Computed values

When the band of the Si-O stretch of OH bonded to Si (mixed with the bend of OH bonded to Si; motion of the slab's own bonds; the higher in wavenumber of 2 such; one mode per cell) at the reacting site before the step O-SiMe3* + SiH(NMe2)3 → O-SiH(NMe2)2* + SiMe3(NMe2) (earlier: SiMe3(NMe2) binds at O-H and loses NMe2 as HNMe2) on (101)-oriented alpha-cristobalite SiO2 with 4.9 Q3 Si-OH surface sites per nm² (lateral cell size 1.6 nm²) is calculated with DFT (PBEsol) (remark: such values missed their lab check in r2SCAN+rVV10), the harmonic wavenumber is 928 cm-1.